Computed values

| Compound | System | Theory | Magnetic moment summed over the atomic spheres of the SiH at 66.26 fs [μ_B] | Magnetic moment summed over the atomic spheres of the SiH at 81.82 fs [μ_B] | Magnetic moment summed over the atomic spheres of the SiH at 100.91 fs [μ_B] |
|---|---|---|---|---|---|
| Si(110), with one H on each top Si atom | recoil ejection of SiH from the surface, kick 25° from the outward normal at a random open azimuth to the group SiH as a whole, which has 3 Si-Si bonds to the surface and whose Si lies 1.22 Å below the highest atom, 1.25 nm² cell at 0 K, one trajectory after a recoil of 11.61 eV | r2SCAN molecular dynamics | 0.00 | 0.15 | 0.23 |